DFT results

## •N≡Ga3 dangling bond with an added F, near the interface of Al₂SiO₅ on GaN(0001), 1.2 Å into the GaN from interface 2, the N face, (000-1), of GaN against Al2SiO5
HSE06 results
remark: one site in one model; the site was built around H, so may be tight; a lower structure may be missing; not checked against measurements
binding energy (positive if bound) relative to interstitial F 5.1 Å into the GaN (Fermi level at the VBM of GaN): 3.85 eV